formula; symmetry; system; theory; remark; result
magnesium lead sulfide MgPb3S4; R-3m, rhombohedral; -; r²SCAN; -; calculated band-gap energy 0.62 eV
ilmenite nickel titanium trioxide; -; molybdenum dopant on a titanium site (Mo_Ti), 25% Mo doping; DFT-LDA; "not the ground state; doubtful"; "net magnetic moment of the simulation cell (spin only) 6 Bohr magnetons; largest atomic spin magnetic moment 1.427 Bohr magnetons"